Computed values

When the gas-phase dissociation BMe2(OCH2CF3) → BMe2 + OCH2CF3 is calculated with ωB97M-V//ωB97X-D3(BJ) (remark: not checked against measurements), the BDE at 0 K is 5.94 eV.
We ran ωB97M-V//ωB97X-D3(BJ) on gas-phase MoF4(OH) fragmenting into MoF3(OH) and atomic fluorine (remark: not checked against measurements) and found that its BDE at 0 K is 4.24 eV.